Computed values

Crystal, Space group, System, Theory, Remark, Result
Ca2AgIn, Fm-3m, -, LDA, -, volume 24.4 Å³ per atom
ZrS3, No. 11, uniaxially strained by -3% along [010], GFN1-xTB (tight binding), doubtful: it relaxed to a cell whose proportions differ from the given one's by over 8%, "energy relative to the unstrained cell 4.901 meV/atom; uniaxial stress, positive in tension -2.772 GPa"
Sc3AlC, No. 65, -, r²SCAN, -, volume 18.3 Å³ per atom
ZnHfBi, No. 129, -, r²SCAN, -, lowest optical phonon at the zone centre (negative if imaginary) 68.36 cm⁻¹
In2Al5As4P3, R3m, -1% biaxial strain in the (0001) plane, PBEsol, -, calculated smallest direct gap 1.091 eV
HgZn4SSe4, R3m, -, r2SCAN+SOC, -, electron effective mass 0.10 electron masses
ZnHgBi2As2, No. 6, -, PET-OMat-S (machine-learned potential), -, lowest optical phonon at the zone centre (negative if imaginary) 24.66 cm⁻¹
Li2HgGeS2Te2, No. 42, -, r2SCAN+rVV10, doubtful: it includes the strain energy of another functional's geometry, formation energy -0.67 eV per atom